MoOF_ads on molybdenum (111); r2SCAN+rVV10//rev-vdW-DF2 (remark: the same calculation in rev-vdW-DF2 missed its lab check on binding energies); Gibbs free energy change on adsorption (harmonic) at 200 °C and 10 Pa -5.23 eV; Gibbs free energy change on adsorption (harmonic) at 300 °C and 10 Pa -4.93 eV; Gibbs free energy change on adsorption (harmonic) at 400 °C and 10 Pa -4.64 eV